Simulation summary

SnO2 (P42/mnm) with Bi on 6.25% of the Sn sites (1.7×10²¹ cm⁻³), periodic array of neutral dopants, at the undoped r2SCAN lattice, no spin-orbit coupling
functional: r2SCAN
remark: not checked against measurements; its carriers are neither clearly free nor bound
mean energy of the minority-spin Bi s level in the conduction band (above the valence band edge): 1.91 eV
bottom of the minority-spin Bi s level in the conduction band (above the valence band edge): 1.70 eV
top of the minority-spin Bi s level in the conduction band (above the valence band edge): 2.04 eV
filling of the minority-spin Bi s level in the conduction band: 0.0 %
share on Bi of the minority-spin Bi s level in the conduction band: 31 %